Calculated properties

PBEsol run on calcium titanium oxide CaTi2O5 [Pmmn, #59] finished: lowest optical phonon frequency at Γ (imaginary shown as negative) = 78.25 1/cm, lattice thermal conductivity (κxx + κyy + κzz)/3 at 300 K = 5.122 W/mK, Tr(κL)/3 at 300 K with zero isotopic mass variance = 5.155 W/mK